At the DFT-PBEsol level, Si diffusion along the Σ3(111)[11̄0] symmetric tilt GB in bcc Mo (remark: the same calculation in r2SCAN missed its lab check) shows an Em(Si_i) along [11̄0], interstitial or interstitialcy of 1.80 eV and an Em(Si_i) along [112̄], interstitial or interstitialcy of 1.80 eV.

According to rev-vdW-DF2, an ordered monolayer of the alcohol C4H10O (R-OH → RO* + ½ H2, R = butyl) on bare Au(111) (5.49 molecules per nm², 2 per cell) (remark: this kind of calculation missed its lab check; such tilts were far too large; without the herringbone reconstruction) has a mean tilt angle θ of the tails relative to the surface normal of 28 degrees.

According to B3LYP-D4/C-PCM with no outer waters, [Al(C₆H₄O₂)₃]³⁻(aq) (octahedral, singlet, ligand bound by 6 phenolic O; ligand, in any protonation state: catecholate) has a zero-point energy correction of 685.9 kJ/mol and a CN(Al) of 6.

At the r2SCAN molecular dynamics level, the recoil ejection of SiF3 from the surface of α-cristobalite SiO2(101) with 4.9 F per nm², then modified (O replaced by 2 F: 3.7 per nm²) (kick along the outward normal to the group SiF3 as a whole, which has 1 Si-O bond to the surface and whose Si lies 1.02 Å below the highest atom, 1.63 nm² cell at 0 K, one trajectory after a recoil of 10.96 eV) shows a net potential-energy increase ΔEp after 192.45 fs of 8.49 eV and a net potential-energy increase ΔEp after 240.45 fs of 8.23 eV.